First-principles data

optB88-vdW run on monoclinic HfTiVTa₂C₅ in Pm (remark: doubtful: it includes the strain energy of another functional's geometry) finished: enthalpy of mixing ΔH_mix from the R3m end members Ti₂VTa₂C₅ and Hf₂VTa₂C₅ = 10.44 meV atom⁻¹